Simulation summary

Compound; Case; Theory; Remark; Core-level C 1s binding-energy shift (relative to C bonded to 2 H, N and C in gaseous Zr(NEtMe)4) [eV]; Initial-state part of the C 1s shift (relative to C bonded to 2 H, N and C in gaseous Zr(NEtMe)4) [eV]; Final-state (screening) part of the C 1s shift (relative to C bonded to 2 H, N and C in gaseous Zr(NEtMe)4) [eV]
dehydrated amorphous SiO₂ with strained, exposed Si sites and 1.4 free OH/nm²; "C atom (in C9H24N3Zr; bonded to 2 H, N and C; C-N 1.45 Å, C-C 1.53 Å; one of 2 alike) of reacted Zr(NEtMe)4 (split into C9H24N3Zr (on O and Si) and C3H8N (on Si)), coverage 0.69 × 10¹⁴ cm⁻²"; r2SCAN ΔSCF on r2SCAN+rVV10 geometries; "not checked against measurements; one small patch, and a learned potential made the glass; the surface is metastable, as it has a lower form; other products may be lower"; 0.39; 1.06; -0.67